Task: estimate the PBEsol+DMFT result for a (001)-oriented surface of cubic manganese titanium fluoride (MnTiF6) (Fm-3m) (7.9 Å film).
Answer: largest persistent d-electron local moment in the paramagnet 4.910 Bohr magnetons and max. instantaneous d moment 4.919 Bohr magnetons

Q: What does PBEsol+DMFT give for tetragonal RuNi6Zn intermetallic (P4/mmm)?
A: The largest persistent d-electron local moment in the paramagnet is 0.412 Bohr magnetons and the max. instantaneous d moment is 1.564 Bohr magnetons.